Simulation summary

- TiO2(001) (anatase, hydroxylated, terminal OH at 4.7 nm⁻²), surface Ti atom (bonded to 5 O, and to Cl of the adsorbate; 1.5 Å below the adsorbate-free surface's top heavy atom) beside the adsorbed product of the step O-H* + TiCl4 → O-TiCl3* + HCl, coverage 0.78 per nm²: HSE06 ΔSCF on r²SCAN+rVV10 geometries (remark: its lab check passed, but had no case like this; the real surface's full reconstruction is left out; its calibration, in a metal, may not carry over; the product may have lower forms; less sure, as electrons probably drifted into a level that the hole pulls down; less sure for a transition metal in a compound) core-level Ti 2p3/2 binding energy (from the vacuum level of the adsorbate-free surface, calibrated to one measured line) 463.84 eV